Q: What does DFT (LDA) give for Al5PtTi (space group P4/mmm, No. 123)?
A: The near-Fermi-level density of states (DOS, window half-width ≈ 0.2 eV) is 0.495 states/eV per atom.

Q: What does rigid-ion Morse (force field) give for Zn4MgO5 (space group C2/m, No. 12) (remark: without LO-TO splitting)?
A: The top zone-centre optical mode is 670 cm^-1.

Task: estimate the hybrid DFT (HSE06) result for ZrNiF6 (space group R-3m, No. 166) (on the lattice of PdZrF6).
Answer: calculated band gap 6.3 eV

Task: estimate the optB88-vdW result for rock-salt YN (remark: without LO-TO splitting).
Answer: top zone-centre optical mode 194 cm^-1